{"formula": "oxygen vacancy (V_O) close to the interface between amorphous Al2O3 and amorphous InGaZn4O7", "case": "at a depth of 4.1 Å in amorphous Al2O3 from interface 1, 3-fold coordinated by Al", "xc": "hybrid DFT (HSE06)", "remark": "one site in one model; shallow levels aren't counted; the defect moves or rebonds away from this site; a lower structure may be missing", "stable charge across the gap of amorphous InGaZn4O7 [e]": 2}
{"formula": "(2×1) Si(100) with one fluorine atom chemisorbed on each atom of the surface dimers", "case": "etch step (*Si)2(*SiF)SiF + HF(g) → (*Si)2SiF2 + *SiHF (HF breaking the Si-Si dimer bond; biaxially strained by -2%), A_cell = 1.14 nm²", "xc": "r²SCAN+rVV10", "change in the cell's outward dipole (at the transition state, from the surface before the step) [e Å]": 0.17, "Hirshfeld charge of the reacting F atom (at the transition state) [e]": -0.05, "Hirshfeld charge of the reacting H atom (at the transition state) [e]": 0.12, "change in the cell's outward dipole (with the products adsorbed, from the surface before the step) [e Å]": 0.09}
{"formula": "Ge dangling bond (backed by two Si and one Ge) with added H near the interface of SiO2 on relaxed Si0.5Ge0.5(001)", "case": "z = 0.9 Å into Si0.5Ge0.5, with z = 0 at interface 1", "xc": "DFT (r2SCAN)", "remark": "one site in one model; a lower structure may be missing; the same calculation in HSE06 missed its lab check", "binding energy (positive if bound) relative to a free H atom (charge 0 before and after) [eV]": 3.30, "binding energy (positive if bound) relative to a free H atom (Fermi level at the VBM of Si0.5Ge0.5) [eV]": 3.30, "binding energy (positive if bound) relative to a free H atom (Fermi level at mid-gap of Si0.5Ge0.5) [eV]": 3.09, "binding energy (positive if bound) relative to a free H atom (Fermi level at the CBM of Si0.5Ge0.5) [eV]": 2.79}
{"formula": "loss of one I atom from adsorbed SiBrI3 to the surface, forming SiBrI2* and I*, on Si-terminated WSi2(112) in the tetragonal phase", "xc": "harmonic transition-state theory on r²SCAN+rVV10//rev-vdW-DF2", "remark": "the same calculation in rev-vdW-DF2 missed its lab check on barriers; an adsorbate has partly split", "log10 of the forward rate constant in s⁻¹ (200 °C)": 11.9, "log10 of the forward rate constant in s⁻¹ (300 °C)": 11.9, "log10 of the forward rate constant in s⁻¹ (400 °C)": 11.9}
{"formula": "β-Si3N4(0001) with 6.0 NH2/nm² and 6.0 NH/nm²", "case": "band of the rock of CH3 bonded to C (the 2nd highest in wavenumber of 3 such; 2 modes per cell) at the reacting site after the step N-H* + Hf(NEtMe)4 → N-Hf(NEtMe)3* + HNEtMe, 1.5 nm² per periodic cell", "xc": "r²SCAN+rVV10", "remark": "the product may have lower forms", "share of the named motion in the band [%]": 25}
{"formula": "adsorbate-free wurtzite ZnO(10-10)", "case": "reaction ZnCl2(PMe3)* + 2 H* (on O) → Zn vacancy holding 2 H + ZnCl2(PMe3)(g) at a top Zn atom (originally bonded to 3 O), 1.34 nm² slab cell", "xc": "ωB97M-V//r²SCAN+rVV10", "remark": "not checked against measurements; a state may be metastable", "desorption energy of the etch product [eV]": 3.39}
{"formula": "process IrH(PF3)4(gas) + 1/2 HCOOH(gas) → Ir(solid) + 4 PF3(gas) + 1/2 HCHO(gas) + 1/2 H2O(gas)", "xc": "ωB97M(2) with measured sublimation enthalpies", "remark": "the same calculation in ωB97M-V missed its lab check", "reaction enthalpy at 298 K [eV]": 3.23}
{"formula": "subsurface fluorine occupying an interstitial position in W(110)", "case": "least tightly bound of 3 adsorbed F per cell (5.3 per nm²), incorporated at its most favorable site up to 2.15 Å into the slab, with the others kept on the surface", "xc": "rev-vdW-DF2", "height of F above the clean surface's top atoms [Å]": -0.45, "distance from F to the nearest W [Å]": 2.08, "distance from F to the nearest other F of the layer [Å]": 2.58, "Bader charge of F [e]": -0.80}
{"formula": "silver", "sg": "Fm-3m", "case": "hop of a single Ti impurity into an adjacent Ag vacancy, jump vector (0, 0.5, 0.5) in fractional coordinates, jump length 2.9 Å", "xc": "DFT (r2SCAN)", "remark": "not checked against measurements; not relaxed in its magnetic state", "energy barrier [eV]": 0.55}
{"formula": "Hf0.5Zr0.5O2:Gd (12.5 cat%) in the monoclinic P21/c phase with compensating V_O on 3.12% of sites", "case": "in-plane cell vectors of the polar phase's (111) plane scaled by +2% biaxial strain, own orientation of lowest energy, one special quasi-random Hf14Zr14Gd4O62 cell", "xc": "DFT (LDA)", "remark": "not checked against measurements", "shortest edge of the pseudocubic cell [Å]": 4.976, "middle edge of the pseudocubic cell [Å]": 5.096, "longest edge of the pseudocubic cell [Å]": 5.304}
{"formula": "Ni + Y system (two neutral atoms in free space)", "case": "lowest-energy electronic solution found, head-on encounter, energy as E_CM", "xc": "scalar-relativistic r²SCAN", "remark": "not checked against measurements", "distance of closest approach (at 1000 eV) [Å]": 0.596, "distance of closest approach (at 3000 eV) [Å]": 0.4155}
{"formula": "the gas-phase ion-pair formation e⁻ + GaH(NH2)2 → Ga(NH2)2⁺ + H⁻ + e⁻", "xc": "PBE0-D3(BJ)//ωB97X-D3(BJ)", "remark": "not checked against measurements", "thermochemical threshold energy at 0 K [eV]": 9.45}
{"formula": "indium arsenide", "sg": "F-43m", "case": "twin lamella with a thickness of 3d (d = interplanar spacing) on (111), both interfaces combined", "xc": "LDA on r²SCAN geometries", "remark": "not checked against measurements", "fault energy [mJ/m²]": 34.2}
{"formula": "LaF3(0001)", "case": "reaction La* + 3 F* + 2 HI(g) → La vacancy + LaFI2(g) + 2 HF(g) at a top La atom (originally bonded to 9 F), 1.33 nm² slab cell", "xc": "ωB97M-V//r²SCAN+rVV10", "remark": "r2SCAN+rVV10 missed its lab check on which materials etch", "overall reaction energy per atom removed [eV]": 6.56}
{"formula": "vacancy-compensated Ni-doped Pca2₁ HfO2, Ni on 3.12% of cation sites and vacancies on 1.56% of O sites", "case": "fully relaxed, single Hf31NiO63 SQS", "xc": "DFT (LDA)", "remark": "not checked against measurements", "mean optical permittivity": 5.18}
{"formula": "adsorbate-free Mo(110)", "case": "N atom (bonded to 2 C and Zr) of intact adsorbed Zr(NMe2)4, surface concentration Γ = 0.89 nm⁻²", "xc": "r²SCAN ΔSCF on r²SCAN+rVV10 geometries", "remark": "not checked against measurements", "initial-state part of the N 1s shift (relative to N bonded to 2 C and Zr in gaseous Zr(NMe2)4, after adding the adsorbate-free surface's work function) [eV]": 1.63}
{"formula": "amorphous Al2O3 with 7.2 OH per 100 Å² of surface", "case": "reaction [C2H3O2]* + Mo(CO)6 → [C2H3O2]Mo(CO)5* + CO at a full inhibitor layer of acetic acid (bound by AcOH + OH* → C2H3O2* + H2O; 5.4 per nm²), in-plane cell area 1.11 nm², pressure of the gas 10 Pa", "xc": "transition-state theory on rev-vdW-DF2//r²SCAN+rVV10", "remark": "not checked against measurements; one patch of a glass that a learned potential made; the reference layer relaxed to a lower form; the slab has a lower form; with estimated vibrations", "Arrhenius activation energy of the reaction from the adsorbed state (250 °C) [eV]": 1.30, "log10 of the rate constant of the reaction from the adsorbed state in s⁻¹ (250 °C)": 0.5, "log10 of the reverse rate constant in s⁻¹ (250 °C)": 6.8, "log10 of the reaction probability per collision (250 °C)": -13.1}
{"formula": "SiO2/Si(001) (model 3)", "case": "O atom (bonded to 2 Si at 1.62 Å with an angle of 135°; 2.0 Å from the defect's centre; 3.0 Å into the amorphous SiO2 from the interface) at a Si dangling bond (backed by three O) with added F (charge 0; 3.9 Å into the amorphous SiO2 from the interface) in a stack", "xc": "PBEsol ΔSCF on HSE06 geometries", "remark": "atoms' shifts narrowly missed their lab check; one small model of the interface", "core-level O 1s binding-energy shift (relative to the same atom without the defect) [eV]": 0.26, "initial-state part of the O 1s shift (relative to the same atom without the defect) [eV]": 0.15, "final-state (screening) part of the O 1s shift (relative to the same atom without the defect) [eV]": 0.11}
{"formula": "amorphous Ga-Zn-O with Ga:Zn = 1:5", "case": "O atom (bonded to 1 Ga and 2 Zn; 2.75 Å from the defect) at interstitial H (charge -1; as a hydroxyl; nearest metals Zn at 2.4 Å, Zn at 2.4 Å, Zn at 2.6 Å, Zn at 2.6 Å and Zn at 3.3 Å)", "xc": "HSE06 on r²SCAN geometries", "remark": "such values missed their lab check; a learned potential made the glass; it may ionize in a larger cell; metals trap two of the electrons, and in HSE06 such forms are almost never as stable as charge +1; includes a lasting rearrangement of the glass", "quadrupole coupling C_Q of ¹⁷O [MHz]": 4.14}
{"formula": "bare TiN(100)", "case": "reaction [C6H6N]* + Ru(PhEt)(Et-chd) → [C6H6N]Ru(PhEt)* + Et-chd (Ru(PhEt)(Et-chd) = (1-ethyl-1,4-cyclohexadiene)(ethylbenzene)ruthenium) at a full inhibitor layer of aniline (bound by aniline → C6H6N* + ½ H2; 4.5 per nm²), less one molecule per cell,, 1.78 nm² cell", "xc": "r²SCAN+rVV10", "remark": "not checked against measurements", "reaction energy (from the separated reactants to the adsorbed products) [eV]": 0.53, "reaction energy (from the separated reactants to the separated products) [eV]": 1.12}
{"formula": "borophosphosilicate glass with a 3:2:14 molar ratio of boron to phosphorus to silicon (model composition Si28B6P4O75)", "case": "reaction Si-O + H2O → Si-OH + H-O of one molecule with one Si-O bond, averaged over 3 representative bonds", "xc": "r²SCAN+rVV10", "remark": "barely checked against measurements; the glass is a bond-switching model; probably about 0.2 eV too low, to judge by coupled cluster on molecules; at some sites a higher saddle may lie on the way", "transition-state energy (relative to the free gas and the empty glass) [eV]": 1.24}
{"formula": "AlEt3 adsorbed on amorphous InGaZnO4 with 6.9 OH per nm²", "case": "coverage 0.86 per nm², reacted: split into AlC4H10 (on O) and C2H5 (on Ga), 1 Al-C bond opened", "xc": "RPBE-D3//r²SCAN+rVV10", "remark": "not checked against measurements; one small patch, and a learned potential made the glass; counts from the monomer, though the vapour can be largely dimers; the surface is metastable, as it has a lower form; other products may be lower", "reactive adsorption energy from the gas (negative if exothermic) [eV]": -2.12}
{"formula": "V_N near the Si3N4/Si(001) interface", "case": "0.1 Å into the Si from interface 1, total charge +1, reaction: among the atoms of the N vacancy + H2, a step that breaks H-H and forms Si-H and Si-H", "xc": "r²SCAN + transition-state theory with a kT/h prefactor", "remark": "one path at one site in one model; a more direct path may be much lower; not checked against measurements", "log10 of the zero-point-corrected forward rate per second (at 125 °C)": 8.3, "log10 of the zero-point-corrected forward rate per second (at 400 °C)": 10.4, "log10 of the zero-point-corrected reverse rate per second (at 125 °C)": -14.9, "log10 of the zero-point-corrected reverse rate per second (at 400 °C)": -3.3}
{"formula": "an adatom of Pd on free-standing monolayer PdSe2 (pentagonal)", "xc": "rev-vdW-DF2", "remark": "such values missed their lab check", "transition level above valence band (+1/0) [eV]": -0.26, "transition level below conduction band (+1/0) [eV]": 1.65, "transition level relative to the vacuum level (+1/0) [eV]": -5.86, "transition level above valence band (0/-1) [eV]": 1.19, "transition level below conduction band (0/-1) [eV]": 0.20, "transition level relative to the vacuum level (0/-1) [eV]": -4.41}